DFT results

[r2SCAN meta-GGA] Na7O2I3 [No. 139]: CBM effective mass = 0.30 m_e
[r2SCAN+rVV10] Ba2InGaS5 [No. 36]: CBM effective mass = 0.55 m_e
[r2SCAN+U] CrV2O4 [No. 88]: CBM effective mass = 4.50 m_e
[r2SCAN+rVV10] YAuTe2 [P-421m]: CBM effective mass = 0.27 m_e
[r2SCAN meta-GGA] CaMgB12 [P4/mmm]: CBM effective mass = 0.30 m_e
[r2SCAN meta-GGA] LaIn3S6 [No. 11]: CBM effective mass = 0.25 m_e
[r2SCAN+rVV10] Ca3In2Br8 [No. 12]: CBM effective mass = 0.73 m_e
[r2SCAN+rVV10] C8H20Cl2N2O3Pt [P-1]: CBM effective mass = 3.60 m_e
[r2SCAN meta-GGA] NaSc(SO4)2 [No. 12]: CBM effective mass = 3.20 m_e
[r2SCAN meta-GGA] CaSnTeO6 [No. 163]: CBM effective mass = 0.44 m_e
[r2SCAN meta-GGA] Cu2ScO4 [No. 15]: CBM effective mass = 1.60 m_e
[r2SCAN+rVV10] K6O2BrCl [No. 65]: CBM effective mass = 0.42 m_e
[r2SCAN+U] Cs8Fe2O7 [No. 14]: CBM effective mass = 0.53 m_e
[r2SCAN+rVV10] C4H8N2O2S [P-1]: CBM effective mass = 4.60 m_e
[r2SCAN meta-GGA] PrDyO2(OH)2 [Pm]: CBM effective mass = 0.54 m_e
[r2SCAN+rVV10] K2Ag2ThS4 [No. 12]: CBM effective mass = 0.77 m_e
[r2SCAN+rVV10] BaSrAsH [No. 186]: CBM effective mass = 1.80 m_e
[r2SCAN+rVV10] K4IBr2Cl [No. 74]: CBM effective mass = 0.40 m_e
[r2SCAN+rVV10] C10H10ClN3O2S [No. 9]: CBM effective mass = 11.00 m_e
[r2SCAN+rVV10] CsRbNpS3 [C2/c]: CBM effective mass = 9.40 m_e
[r2SCAN+rVV10] K3Y3USe8 [No. 166]: CBM effective mass = 9.60 m_e
[r2SCAN+rVV10] Hg3AsSe4I [P63mc]: CBM effective mass = 0.25 m_e
[r2SCAN+rVV10] InGaZrBr6 [No. 163]: CBM effective mass = 3.00 m_e
[r2SCAN+rVV10] AgInCl5 [No. 15]: CBM effective mass = 14.00 m_e